Simulation summary

r2SCAN predicts that the NbTa$_2$N$_3$ (010) surface (Amm2, no. 38) (4.4 Å thick film) (remark: doubtful: it includes the strain energy of another functional's geometry) has a γ$_{surf}$ of 3.42 J m⁻².

PBEsol gives a Te-on-P substitution (TeP) (site 4 of 6) in Al$_4$P$_3$As (R3m, no. 160) (dopant: Te, 5.56%) a lattice constant a of 3.914 Å, a cell parameter along the c axis of 77.10 Å, a mean dopant-site bond length (CN = 4) of 2.682 Å and a ΔV/V (per-atom volumes) of 1.187 %.